| Compound | Case | Functional | Result |
|---|---|---|---|
| the intermediate in the aqueous cleavage of the B-N bond of B(OH)2-NHSiH3 (a cluster model of SiBN) by HF with H3O⁺ | 3 further explicit waters, etchant at 1 mol/L, its parts already together, associative path; at this point: adduct | ωB97M-V/SMD//B3LYP-D4 | B-N Wiberg bond order (bond to the leaving group) 0.62; intrinsic atomic orbital charge on the central B 0.95 e; intrinsic atomic orbital charge on the leaving N -0.85 e; B-F Wiberg bond order (new bond) 0.73 |
| first intermediate in the aqueous cleavage of the B-N bond of B(OH)2-NHSiH3 (a cluster model of SiBN) by water (helped by H3PO4) | 3 further explicit waters, etchant at 1 mol/L, associative path; at this point: adduct | ωB97M-V/SMD//B3LYP-D4 | B-N Wiberg bond order (bond to the leaving group) 0.62; intrinsic atomic orbital charge on the central B 0.87 e; intrinsic atomic orbital charge on the leaving N -0.85 e |
| second transition state in the aqueous cleavage of the B-N bond of B(OH)2-NHBH2 (a cluster model of boron nitride) by water (helped by H3PO4) | 3 further explicit waters, etchant at 1 mol/L, associative path; at this point: 2 H transfers | ωB97M-V/SMD//B3LYP-D4 | B-N Wiberg bond order (bond to the leaving group) 0.66; intrinsic atomic orbital charge on the central B 0.87 e; intrinsic atomic orbital charge on the leaving N -0.83 e |
| the second intermediate in the aqueous cleavage of the B-N bond of B(OH)2-NHB(NH2)2 (a cluster model of boron nitride) by water | 3 further explicit waters, in pure water, associative path; at this point: adduct | ωB97M-V/SMD//B3LYP-D4 | B-N Wiberg bond order (bond to the leaving group) 0.58; intrinsic atomic orbital charge on the central B 0.88 e; intrinsic atomic orbital charge on the leaving N -0.73 e |
| the second intermediate in the aqueous cleavage of the B-N bond of B(OH)2-NHB(NH2)2 (a cluster model of boron nitride) by HF with H3O⁺ | 3 further explicit waters, etchant at 1 mol/L, its parts already together, associative path; at this point: adduct | ωB97M-V/SMD//B3LYP-D4 | B-N Wiberg bond order (bond to the leaving group) 0.56; intrinsic atomic orbital charge on the central B 0.95 e; intrinsic atomic orbital charge on the leaving N -0.75 e; B-F Wiberg bond order (new bond) 0.71 |
| the second transition state in the aqueous cleavage of the B-N bond of B(OH)2-NHSiH3 (a cluster model of SiBN) by acid hydrolysis with H3O⁺ | 3 further explicit waters, etchant at 1 mol/L, associative path; at this point: H transfer | ωB97M-V/SMD//B3LYP-D4 | B-N Wiberg bond order (bond to the leaving group) 0.61; intrinsic atomic orbital charge on the central B 0.89 e; intrinsic atomic orbital charge on the leaving N -0.85 e |
| second transition state for H3PO4-assisted hydrolysis of the B–N bond in the SiBN cluster model B(OH)2-NHSiH3 in aqueous solution | 3 further explicit waters, etchant at 1 mol/L, associative path; at this point: H transfer | ωB97M-V/SMD//B3LYP-D4 | B-N Wiberg bond order (bond to the leaving group) 0.64; intrinsic atomic orbital charge on the central B 0.86 e; intrinsic atomic orbital charge on the leaving N -0.84 e |
| first intermediate in the aqueous cleavage of the B-N bond of B(OH)2-NHBH2 (a cluster model of boron nitride) by acid hydrolysis with H3O⁺ | 3 further explicit waters, etchant at 1 mol/L, associative path; at this point: adduct | ωB97M-V/SMD//B3LYP-D4 | B-N Wiberg bond order (bond to the leaving group) 0.83; intrinsic atomic orbital charge on the central B 0.88 e; intrinsic atomic orbital charge on the leaving N -0.81 e |